{"formula": "Cu3In3Ga2P2S6", "sg": "Cm", "xc": "r2SCAN+rVV10", "bulk modulus B [GPa]": 79}